DFT results

1. LaBaH3O (P21/m, monoclinic): HSE calculated least direct gap 4.03 eV, calculated band gap with spin-orbit coupling 3.77 eV